Crystal & System & Functional & Remark & Thermochemical onset at 0 K [eV] \\
\hline
the gas-phase dissociative electron attachment e⁻ + GeH2(OH) → GeH2⁻ + OH & - & r2SCAN-D4//ωB97X-D3(BJ) & not checked against measurements & 2.00 \\
gas-phase dissociative electron attachment e⁻ + SiH2=NH → SiH2⁻ + NH & parent molecule: silanimine & r2SCAN-D4//ωB97X-D3(BJ) & not checked against measurements & 3.33 \\
gas-phase dissociative ionization e⁻ + SiCl2(SMe2) → SiCl(SMe2)⁺ + Cl + 2 e⁻ & - & B2GP-PLYP-D3(BJ)//ωB97X-D3(BJ) & not checked against measurements & 10.39 \\
gas-phase ion-pair formation e⁻ + ZnMe(NiPr2) → ZnMe⁻ + NiPr2⁺ (rearranged) + e⁻ & - & r2SCAN-D4//ωB97X-D3(BJ) & not checked against measurements & 7.45 \\
gas-phase ion-pair formation e⁻ + Se(NMe2)(OH) → Se(OH)⁻ + NMe2⁺ + e⁻ & - & PBE0-D3(BJ)//ωB97X-D3(BJ) & not checked against measurements; a ground state's spin is unsure; the ion is taken intact, though it has a lower isomer & 9.19 \\
the gas-phase dissociative electron attachment e⁻ + InBr3(C2H4) → InBr2(C2H4)⁻ + Br & - & CCSD(T)//ωB97X-D3(BJ) & not checked against measurements & 0.15 \\
O⁻ production by DEA to gas-phase TaOBr2 with TaBr2 as the neutral fragment & - & ωB97M-V//ωB97X-D3(BJ) & not checked against measurements; a ground state's spin is unsure & 6.59 \\
gas-phase ion-pair formation e⁻ + TiCpMe2 → TiCpMe⁺ + CH3⁻ + e⁻ & - & B2GP-PLYP-D3(BJ)//ωB97X-D3(BJ) & not checked against measurements & 8.72 \\
gas-phase dissociative ionization e⁻ + Nb(OMe)2 → Nb(OMe)⁺ + OCH3 + 2 e⁻ & - & CCSD(T)//ωB97X-D3(BJ) & not checked against measurements & 11.43 \\
gas-phase dissociative electron attachment e⁻ + SnCl3(StBu) → SnCl2(StBu) + Cl⁻ & - & ωB97M-V//ωB97X-D3(BJ) & not checked against measurements & 0.04 \\
H⁻ production by DEA to gas-phase Nb(O)H with NbO as the neutral fragment & - & B2GP-PLYP-D3(BJ)//ωB97X-D3(BJ) & not checked against measurements & 2.15 \\
the gas-phase dissociative ionization e⁻ + GeBr2 → GeBr⁺ + Br + 2 e⁻ & - & r2SCAN-D4//ωB97X-D3(BJ) & not checked against measurements & 10.91 \\
e + NbCl5(CO) → CO + NbCl5+ + 2e (dissociative ionization, gas phase) & - & B2GP-PLYP-D3(BJ)//ωB97X-D3(BJ) & not checked against measurements & 10.53 \\
process e⁻ + MgBr(OH) → MgBr + OH⁻ (dissociative attachment, gas phase) & - & B2GP-PLYP-D3(BJ)//ωB97X-D3(BJ) & not checked against measurements & 2.82 \\
the gas-phase dissociative ionization e⁻ + SnFI2 → SnI2 + F⁺ + 2 e⁻ & - & CCSD(T)//ωB97X-D3(BJ) & not checked against measurements & 20.49 \\
the gas-phase dissociative electron attachment e⁻ + TiCl3(O2CH) → TiCl3 + O2CH⁻ & - & r2SCAN-D4//ωB97X-D3(BJ) & not checked against measurements & 0.82 \\
the gas-phase dissociative ionization e⁻ + CF2=CFCH=CH2 → CH2CHCFCF⁺ (rearranged) + F + 2 e⁻ & parent molecule: 1,1,2-trifluoro-1,3-butadiene & B2GP-PLYP-D3(BJ)//ωB97X-D3(BJ) & this method's mean absolute error is over its lab check's limit & 12.38 \\
F⁻ production by DEA to gas-phase TaF2Cl2 with TaFCl2 as the neutral fragment & - & CCSD(T)//ωB97X-D3(BJ) & not checked against measurements; a ground state's spin is unsure & 2.43 \\
SnH2⁺ (weakly bound adduct) + H + 2e⁻ channel in electron-impact ionization of gas-phase SnH3 & - & ωB97M-V//ωB97X-D3(BJ) & not checked against measurements & 9.75 \\
gas-phase negative ion formation via e⁻ + SiCl(NH2) → Si(NH2)⁻ + Cl & - & CCSD(T)//ωB97X-D3(BJ) & not checked against measurements; a ground state's spin is unsure & 4.44 \\
dissociative electron capture by gaseous Sb(SiH3)3 to form the Sb(SiH3)2⁻ anion and neutral SiH3 & - & B2GP-PLYP-D3(BJ)//ωB97X-D3(BJ) & not checked against measurements & 0.57 \\
dissociative electron capture by gaseous SiH(NH2)2 to form the SiH(NH2)⁻ anion and neutral NH2 & - & B2GP-PLYP-D3(BJ)//ωB97X-D3(BJ) & not checked against measurements & 2.91 \\
gas-phase dissociative ionization e⁻ + MoO2Cl2(py) → MoOCl2(py)⁺ + O + 2 e⁻ & py: pyridine & ωB97M-V//ωB97X-D3(BJ) & not checked against measurements & 12.34 \\
gas-phase ion-pair dissociation e⁻ + MoSCl → MoS⁺ + Cl⁻ + e⁻ & - & B2GP-PLYP-D3(BJ)//ωB97X-D3(BJ) & not checked against measurements; spin-contaminated & 8.38 \\
process e⁻ + RuCl(NH2) → RuCl + NH2⁻ (dissociative attachment, gas phase) & - & B2GP-PLYP-D3(BJ)//ωB97X-D3(BJ) & not checked against measurements & 2.40 \\
gas-phase ion-pair formation e⁻ + Al(SiMe3)Cl → AlCl⁻ + SiMe3⁺ + e⁻ & - & r2SCAN-D4//ωB97X-D3(BJ) & not checked against measurements & 7.20 \\
e + Zr(GeH3)Cl3 → GeH3 + ZrCl3+ + 2e (dissociative ionization, gas phase) & - & PBE0-D3(BJ)//ωB97X-D3(BJ) & not checked against measurements & 10.13 \\
gas-phase dissociative electron attachment e⁻ + MoO2Cl2(SMe2) → MoO2Cl2⁻ + Me2S & - & ωB97M-V//ωB97X-D3(BJ) & not checked against measurements & -2.23 \\
the gas-phase dissociative electron attachment e⁻ + WOCl4(AsH3) → WOCl4⁻ + AsH3 & - & r2SCAN-D4//ωB97X-D3(BJ) & not checked against measurements & -3.09 \\
gas-phase dissociative electron attachment e⁻ + LaEtCl2 → LaEtCl⁻ (rearranged) + Cl & - & r2SCAN-D4//ωB97X-D3(BJ) & not checked against measurements & 4.49 \\
gas-phase dissociative ionization e⁻ + SnH2Et → SnH2⁺ (as loosely held pieces) + C2H5 + 2 e⁻ & - & B2GP-PLYP-D3(BJ)//ωB97X-D3(BJ) & not checked against measurements & 9.14 \\
gas-phase dissociative ionization e⁻ + BCl2(NMe3) → BCl(NMe3)⁺ + Cl + 2 e⁻ & - & B2GP-PLYP-D3(BJ)//ωB97X-D3(BJ) & not checked against measurements & 10.25 \\